| Crystal | Space group | Theory | Second-order elastic constant C13 [GPa] | Second-order elastic constant C33 [GPa] | Second-order elastic constant C44 [GPa] | Maximum spin magnetic moment on a single atom [μ_B] | VRH Poisson's ratio | Aggregate compressional wave velocity VP [km s⁻¹] |
|---|---|---|---|---|---|---|---|---|
| Al3Ir4Fe | P4/mmm | GGA-PBEsol | 192.0 | 370.2 | 145.3 | 3.138 | 0.298 | 5.356 |